DFT results

1. CuInS2 (Pnma), (010) surface, 9.5 Å film: PBEsol E$_{vac}$ − E$_{VBM}$ 5.3 eV; vs observed: CuInS2 (I-42d): ionisation energy = 5.05 eV
2. trigonal PtSn$_2$Se$_6$ (No. 162), freestanding sheet, number of layers: 2: rVV10 E$_{vac}$ − E$_{VBM}$ 5.9 eV